DFT (PBEsol) gives the (10-10) surface of Sr2CaO3 in P-3m1 (6.1 Å film) a CBM depth below vacuum of 2.10 eV.
DFT-LDA predicts that monoclinic AlGa2Li3O6 (010) in Cm (film thickness 13.8 Å) has a CBM depth below vacuum of 4.56 eV.
r²SCAN+rVV10 gives the (001) facet of tolovkite (IrSSb) in P213 (film thickness 12.1 Å) a CBM depth below vacuum of 4.57 eV.
HSE06 hybrid DFT gives orthorhombic Li2O3Zr (010) in Cmmm (film thickness 14.2 Å) a CBM depth below vacuum of 1.70 eV.
HISS gives tetragonal Cl6K2LiSc (100) in I4/m (film thickness 6.9 Å) a CBM depth below vacuum of 1.54 eV.
DFT (PBEsol) gives tetragonal Ga4InP5 (100) in I-4m2 (film thickness 5.9 Å) a CBM depth below vacuum of 5.03 eV.
DFT (PBEsol) predicts that orthorhombic As2CdSr2 (100) in Cmc21 (film thickness 6.6 Å) has a CBM depth below vacuum of 3.58 eV.
HISS predicts that a (100) slab of ClHgTl (thickness: approx. 9 Å, indexing: ordered cell, substitution: F for outermost Cl) has a CBM depth below vacuum of 3.39 eV.